AlN (space group P63mc), Li interstitial at the c-screw threading dislocation, b = [0001], u = [0001], lowest-energy core of those found, linear defect density 1/(10.0 Å) | r²SCAN | shortest interatomic distance from Li in the bulk crystal (charge state +1): 1.92 Å | Löwdin charge of Li in the bulk, charge state +1: 0.85 e